Computed values

- AgNbO₃ in I4/mcm: r2SCAN E_form -2.07 eV atom⁻¹